Crystal & Space group & System & Functional & Remark & Result \\
\hline
tetragonal WO3 & P4/ncc & +2% biaxial (001) strain at constant perpendicular cell length & r2SCAN & - & mean nearest-neighbour (NN) spacing 1.821 Å; distance from O to its farthest first-shell neighbor 1.902 Å \\
orthorhombic Cs4H3Br & Pmmm & - & PET-MAD-S 1.6 (machine-learned potential) & - & bulk elastic modulus 10 GPa \\
orthorhombic BaTiF6 & Cmme & - & SCAN+rVV10 & doubtful & hole effective mass mh* harmonically averaged over directions 2.107 m₀ \\
rhombohedral ZrNb2C2 & R-3m & - & r2SCAN & - & density of electronic states g(E) within roughly 0.2 eV on either side of the Fermi level 0.255 states/eV per atom; polarization-averaged intraband plasma energy 3.633 eV; in-plane Drude plasma frequency 3.754 eV; ωp ∥ c 3.378 eV; product of resistivity and electron mean free path, averaged over directions 21.83 10⁻¹⁶ Ω m²; basal-plane ρλ 20.71 10⁻¹⁶ Ω m² \\